Computed values

- ordered In$_{0.5}$Ga$_{0.5}$Sb (P3m1), (11-20) facet, slab thickness = 4.5 Å: DFT (LDA) calculated E$_g$^dir 1.240 eV; vs lab value: bulk In0.5Ga0.5Sb (alloy, F-43m): band gap = 0.43 eV
- Li$_2$RhGa (F-43m), neutral Li-site vacancy (next to 4 Ga and 4 Li), 32 atoms per supercell: DFT-PBEsol DOS within ~0.4 eV of E$_F$ 0.330 states/eV per atom
- SnPtS2Se2 (P2/m): HSE06@PBE calculated E$_g$^dir 0.973 eV
- Zr$_5$GaSn$_3$ (P6$_3$/mcm): DFT (LDA) formation enthalpy -0.75 eV/atom
- In4GaP5 (R3m): GFN1-xTB (tight binding) elastic stiffness c44 24.88 GPa
- LuYO$_3$ (P3m1), (11-20) facet, slab thickness = 5.4 Å: BLYP calculated energy gap 2.50 eV
- C (Fd-3m), B substituting for C, 1 in 32: DFT-PBEsol substitution energy 1.15 eV
- ordered Sn$_{0.5}$Si$_{0.5}$O$_2$ (P2$_1$), (001) facet, slab thickness = 9.4 Å: HSE06@PBE VBM depth below vacuum 9.55 eV
- 3R-AgGaO$_2$, N-on-O substitution, 1 out of 14: PBEsol+D3(BJ) (remark: doubtful: it includes the strain energy of another functional's geometry) substitution energy 4.10 eV
- ordered Ga$_{0.6}$Al$_{0.4}$As (Cm), Ge-on-Ga substitution (site 1 of 3), 1 out of 9: SCAN calculated width of the largest electronic gap close to E$_F$ 0.567 eV, calculated E$_{LUMO}$ − E$_{HOMO}$ 0.000 eV; vs lab value: Ga0.6Al0.4As (alloy, F-43m): band gap = 1.92 eV (film, 296 K, band-edge photoluminescence peak energy, composition by AES)
- Ca2ZnCoSi4O12 (C2): HSEsol calculated energy gap 4.29 eV
- ordered InP$_{0.5}$Sb$_{0.5}$ (P3m1): PET-OMAD-S (machine-learned potential) formation enthalpy -0.08 eV/atom